DFT-PBEsol run on vanadium monoxide (VO), film with its surfaces parallel to the (11-20) planes, approx. thickness 9 Å, S instead of the outermost O finished: work function Φ = 4.35 eV
DFT-r2SCAN run on CaScSe2 (calcium scandium selenide), film with its surfaces parallel to the (100) planes, around 8 Å thick, {110} surface in the parent cubic setting, substitutional Mg on the outermost Ca sites finished: work function Φ = 3.44 eV
DFT-r2SCAN run on Mg3AuAg2 intermetallic, film with its surfaces parallel to the (101) planes, around 9 Å thick, {310} surface in the parent cubic setting, substitutional Cu on the outermost Ag sites finished: work function Φ = 3.65 eV
vdW-DF-cx+SOC run on tetragonal CaCo2Sn2 intermetallic (No. 139), (100) surface, 4.2-Å-thick slab finished: work function Φ = 4.08 eV
DFT-PBEsol run on cubic CmO2 (No. 225), (111) surface, 9.3-Å-thick slab (remark: doubtful) finished: work function Φ = 5.43 eV
DFT-HSE06 run on Zr6MoAg (C2/m), (100) surface, 4.7 Å film finished: work function Φ = 3.77 eV
r2SCAN+SOC run on Sc4ZrRu5 (P4/mmm), (110) surface, 4.5 Å film finished: work function Φ = 3.90 eV
DFT (LDA) run on hexagonal SiSn2Sr6 (No. 189), (10-10) surface, 7.5-Å-thick slab finished: work function Φ = 1.52 eV